## a-Hf0.64Al0.25Y0.11O1.82
r2SCAN+rVV10 results
remark: a learned potential made the glass
density: 7.749 g/cm³
Young's modulus: 151.733 GPa
mean coordination of the cations: 5.962
mean bond length: 2.073 Å
formation energy: -3.629 eV/atom

## amorphous silicon magnesium oxynitride (Si0.95Mg0.05O1.542N0.272)
a learned potential results
density: 2.403 g/cm³
number density: 72.230 atoms/nm³
mean coordination of the cations: 4.018

## a-Si0.88P0.12Ox
r2SCAN+rVV10 results
remark: a learned potential made the glass
density: 2.32 g/cm³

## a-Zr0.73Hf0.19Si0.08Ox
r2SCAN+rVV10 results
remark: a learned potential made the glass
density: 6.00 g/cm³

## amorphous Hf80Ti13Ta7 oxide
r2SCAN+rVV10 results
remark: a learned potential made the glass
density: 8.754 g/cm³
Young's modulus: 141.102 GPa
mean coordination of the cations: 6.303
mean bond length: 2.073 Å
formation energy: -3.632 eV/atom

## Co0.5Nb0.2Ni0.15Si0.15 amorphous alloy
DFT-r2SCAN results
remark: a learned potential made the glass; some cells are partly ordered
density: 8.28 g/cm³

## a-Hf0.58Sr0.31Ta0.11O1.75
r2SCAN+rVV10 results
remark: a learned potential made the glass
density: 7.72 g/cm³

## amorphous Si50Al21La17Sr12 oxide
r2SCAN+rVV10 results
remark: a learned potential made the glass
density: 3.63 g/cm³

## a-Al0.7Si0.24Ti0.06O1.65
a learned potential results
density: 2.767 g/cm³
number density: 80.434 atoms/nm³
mean coordination of the cations: 4.370

## amorphous Al44Y23Hf19Ti14 oxide
r2SCAN+rVV10 results
remark: a learned potential made the glass
density: 5.146 g/cm³
Young's modulus: 138.090 GPa
mean coordination of the cations: 5.524
mean bond length: 2.030 Å
formation energy: -3.504 eV/atom

## a-Sn0.53Si0.27Ga0.2O1.9
r2SCAN+rVV10 results
remark: a learned potential made the glass
density: 5.121 g/cm³
Young's modulus: 102.996 GPa
mean coordination of the cations: 5.092
mean bond length: 1.945 Å
formation energy: -2.075 eV/atom

## a-Si0.78Mg0.22Ox
r2SCAN+rVV10 results
remark: a learned potential made the glass
density: 2.310 g/cm³
Young's modulus: 64.575 GPa
mean coordination of the cations: 4.102
mean bond length: 1.716 Å
formation energy: -2.941 eV/atom